Simulation summary

an unsupported 6-cation-layer ZrO$_{2}$ ($\bar{1}$11) slab cleaved from the monoclinic P21/c phase (with 2 H2O taken up on each face, doped with 1 Al for Zr and 1 interstitial H per 44 Å² cell, dopants in the second cation layer) was studied in PBEsol on r2SCAN+rVV10 geometries (remark: not checked against measurements), where its solution energy (taking up corundum and H2O and giving off monoclinic ZrO2) equals 0.902 eV per Al.